First-principles data

We ran r2SCAN+rVV10 on the MgSiAs2(110)/Si3Ge(210) [diamond structure (310)] interface and found that its ideal work of separation (W_sep) is 1.78 J/m², its shortest film–substrate distance is 2.38 Å and its dipole-induced potential shift at the interface is -0.31 eV.

When MoSeS/ZrS2 bilayer is calculated with r2SCAN+rVV10 with HSE06 band edges, the band offset CBM(MoSeS) − CBM(ZrS2) is 0.635 eV.

We ran r2SCAN on the Pd2B/CdTe(110) contact and found that its interface energy E_int is 0.52 J/m².

We ran dielectric-dependent PBE0 on amorphous Sc2Zr2O7 on monolayer WSe2 (remark: a learned potential made the glass; this method failed its lab check) and found that its calculated band gap of the dielectric is 5.797 eV.